First-principles data

[RPBE//r²SCAN+rVV10] a rearranged form of amorphous InGaZnO4 with OH, after replacing 3.4 OH per nm² by Br, 1.16 nm² cell (remark: a rebuilt layer, which a real surface needn't reach; one patch of a glass that a learned potential made): shift of the vacuum level from the unmodified surface (against the potential deep in the slab) = 0.71 eV
[ωB97M-V/SMD//B3LYP-D4] Ge-H bond breaking in Ge(OH)3-H (etch species: OH⁻, solvent: water), 3 extra explicit H2O, [etchant] = 1 M, associative pathway (remark: this method missed its lab check): Gibbs energy of the reactant complex relative to the separated reactants (25 °C) = 5.8 kJ/mol, Gibbs energy of the first transition state relative to the separated reactants (Ge-O forms and H transfer, 25 °C) = 30.5 kJ/mol, Gibbs energy of the first intermediate relative to the separated reactants (adduct, 25 °C) = 5.3 kJ/mol, Gibbs energy of the second transition state relative to the separated reactants (Ge-H breaks, 25 °C) = 93.1 kJ/mol, Gibbs energy of the second intermediate relative to the separated reactants (with the bond broken and a new group on the center, 25 °C) = 83.0 kJ/mol, Gibbs energy of the third transition state relative to the separated reactants (H transfer, 25 °C) = 84.6 kJ/mol
[CCSD(T)//ωB97X-D3(BJ)] ligand-exchange pathway from TiI4 + Si2H6 to TiHI3 + SiH3SiH2I in the gas phase (remark: not checked against measurements): reaction enthalpy at 298 K = 101.3 kJ/mol
[transition-state theory on optB88-vdW//r²SCAN+rVV10] clean tungsten (110) surface, reaction [C4H7O]* + Ru(tmm)(CO)3 → [C4H7O]Ru(tmm)(CO)2* + CO (Ru(tmm)(CO)3 = tricarbonyl(trimethylenemethane)ruthenium) at a full inhibitor layer of butanal (bound by butanal → C4H7O* + ½ H2; 4.0 per nm²), less one molecule per cell,, 10 Pa gas pressure, 1.48 nm² cell (remark: not checked against measurements; from a constrained structure, not a true saddle; the product can fall back, so it assumes a further step that takes 1 s; with estimated vibrations): log10 of the net rate per site in s⁻¹, ignoring competing reactions (150 °C) = -6.2, log10 of the net rate per site in s⁻¹, ignoring competing reactions (250 °C) = -5.1, log10 of the net rate per site in s⁻¹, ignoring competing reactions (350 °C) = -4.2
[r²SCAN with semicore states] amorphous In-Ga-Zn oxide (In:Ga:Zn = 3:1:1), O atom (bonded to 2 In and 1 Ga at 1.81 to 2.14 Å), defect-free, quenched sample 3 (remark: such values missed their lab check; a learned potential made the glass): quadrupole coupling C_Q of ¹⁷O = 5.02 MHz
[a collision-limit estimate on CCSD(T)//PBE0-D3(BJ)] gas-phase reaction PCl2(OtBu) → PCl2 + OtBu (remark: not checked against measurements): log10 of an upper bound on the high-pressure rate constant in s⁻¹ (200 °C) = -20.2, log10 of an upper bound on the high-pressure rate constant in s⁻¹ (300 °C) = -13.3, log10 of an upper bound on the high-pressure rate constant in s⁻¹ (400 °C) = -8.4
[r²SCAN] amorphous InGaZnO_x (In/Ga/Zn molar ratio 1/1/2), Ga atom (bonded to 4 O; 3.03 Å from the defect) at interstitial H (charge -1; as a hydroxyl; nearest metals Ga at 2.5 Å, Zn at 2.8 Å, In at 2.9 Å, Ga at 3.0 Å and Zn at 3.3 Å) (remark: not checked against measurements; a learned potential made the glass; metals trap two of the electrons, and in HSE06 such forms are almost never as stable as charge +1; includes a lasting rearrangement of the glass; without the cell's charged background, about 0.2 eV higher per unit of positive charge; with the core hole its sign may differ): initial-state Ga 1s binding-energy shift (relative to its element's mean in the defect-free film) = -0.02 eV, initial-state Ga 1s binding-energy shift (relative to the same atom without the defect) = 0.04 eV
[r²SCAN] fcc-Al(111)/CsCl-structured RhAl(110) heterointerface, bottom → top, 13:7 surface cells, ε_max = 1.3%, close-packed rows ∥ (remark: an idealized interface): interlayer spacing (between the lower Al and the upper RhAl) = 2.23 Å, shortest Al-Al distance (between the lower Al and the upper RhAl) = 2.71 Å, shortest Al-Rh distance (between the lower Al and the upper RhAl) = 2.52 Å